Computed values

We ran r2SCAN meta-GGA on interstitial O near the interface of SiO₂ on the polar faces of GaN (6.2 Å into the amorphous SiO2 from interface 1, the Ga face, (0001), of GaN against SiO2, bonded to 1 O + 1 Si at charge +1, bonded to 1 Ga + 1 Si at charge -2, Fermi level at the VBM of GaN, against O2 molecules) (remark: one site in one model; not checked against measurements) and found that its E_form(q = 0) is 1.66 eV.
When Au migration by the interstitial mechanism in Ta2C [P-3m1] is calculated with r2SCAN meta-GGA (remark: not checked against measurements), the Em in the (001) plane is 3.66 eV, the upper-bound activation energy for migration in three dimensions is 4.70 eV and the highest saddle-point energy along the Au diffusion path relative to bulk Au is 10.79 eV.
When the gas-phase dissociative ionization e⁻ + YCl3(PMe3) → YCl3 + PMe3⁺ + 2 e⁻ is calculated with ωB97M-V//ωB97X-D3(BJ) (remark: not checked against measurements), the 0 K thermochemical limit for the reaction is 9.23 eV.
When gaseous GaMe(Me-amd) (name: (N,N'-dimethylacetamidinato)(methyl)gallium) is calculated with CCSD(T)//ωB97X-D3(BJ) (remark: not checked against measurements), the IP_vert is 6.34 eV, the adiabatic ionization energy is 5.14 eV, the EA_v is 0.33 eV, the AEA is 0.85 eV and the vertical detachment energy of the anion is 1.35 eV.
When gaseous SnMe3(CH2SiMe3) (name: trimethyl(trimethylsilylmethyl)tin) is calculated with G0W0@ωB97X-D3(BJ)//ωB97X-D3(BJ) (remark: not checked against measurements), the EB of occupied level 2 (numbered from the HOMO, degenerate levels grouped) is 10.0 eV, the EB of occupied level 3 (numbered from the HOMO, degenerate levels grouped) is 10.7 eV, the EB of occupied level 4 (numbered from the HOMO, degenerate levels grouped) is 11.4 eV, the EB of occupied level 5 (numbered from the HOMO, degenerate levels grouped) is 13.5 eV, the EB of occupied level 6 (numbered from the HOMO, degenerate levels grouped) is 13.7 eV and the EB of occupied level 7 (numbered from the HOMO, degenerate levels grouped) is 14.1 eV.
We ran r2SCAN+rVV10 on initially bare Al(100), after adsorbing 3.1 S per nm² (1.27 nm² cell) (remark: a rebuilt layer, which a real surface needn't reach) and found that its Bader charge state (average net charge) of newly added S attached to 3 Al is -1.63 e and its ⟨d(S–Al)⟩ for added S bonded to 3 Al is 2.317 angstrom.
We ran transition-state theory with Eckart tunneling on PBE0-D3(BJ)//ωB97X-D3(BJ) on oxygen atom transfer between IrCl(CO)₃ and N₂O to give IrOCl(CO)₃ and N₂ in the gas phase (remark: the same calculation in ωB97M-V missed its lab check on rates; part of the path wasn't followed, so the barrier may be higher; a far lower saddle may exist) and found that its decadic logarithm of the reaction rate constant in cm³ per molecule per second at 100 °C in the high-pressure limit is -42.4, its decadic logarithm of the reaction rate constant in cm³ per molecule per second at 200 °C in the high-pressure limit is -36.2, its decadic logarithm of the reaction rate constant in cm³ per molecule per second at 300 °C in the high-pressure limit is -32.0 and its decadic logarithm of the reaction rate constant in cm³ per molecule per second at 400 °C in the high-pressure limit is -29.1.
When Li on Zr's site in amorphous Ru50Zr50 (mean over sites) is calculated with r2SCAN meta-GGA (remark: not checked against measurements; a learned potential made the glass; only 1 site gave a value; sites were chosen for an easy hop of the host's atom), the solute–vacancy binding energy for an adjacent Zr vacancy (positive = attraction) is -0.07 eV.
We ran r2SCAN on HSE06 geometries on a Ga dopant on an Al site paired with an Al monovacancy in α-Al₂O₃ (charge -1, spin 1, about C1 symmetry, nucleus: O with 3 Al at 1.87 to 1.99 Å, with the most spin) (remark: in a test radical the isotropic part was over 25% off the all-electron value) and found that its isotropic ¹⁷O hyperfine constant A_iso is -46.1 MHz and its A_dip(¹⁷O) (A∥ = A_iso + 2A_dip) is -55.1 MHz.
We ran HSE06 on r2SCAN geometries on an O atom (bonded to 1 In and 3 Zn; 2.43 Å from the defect) at an O vacancy (charge +2; the missing O was bonded to 1 Ga and 2 Zn; nearest metals Zn at 2.1 Å, Zn at 2.3 Å, Ga at 2.9 Å, Zn at 3.1 Å and Zn at 3.2 Å) in amorphous In-Ga-Zn-O (In:Ga:Zn = 1:1:4) (remark: such values missed their lab check; a learned potential made the glass) and found that its ¹⁷O NMR quadrupolar coupling parameter C_Q is 2.67 MHz.
When an extra C atom in amorphous Ti42C17N41 (mean over cells, without zero-point energy) is calculated with RPBE on rescaled r2SCAN geometries (remark: not checked against measurements; an unconverged hop may be higher; the glass itself settled at a saddle, which makes this unsure; one hop may have a higher saddle; exchange with the host's own atoms wasn't searched, and may be easier; for H in metallic glasses such barriers are mostly above the measured ones; a learned potential made the glass), the Ea,perm per atom (diamond reference) is 3.12 eV.
When randomly distributed substitutional Mg on Al sites in AlIr [#221] (25.0 per 100 lattice sites, or 50% of the Al sites) is calculated with r2SCAN on PBEsol geometries, the electronic density of states at the Fermi energy, N(EF) is 0.22 states/(eV atom).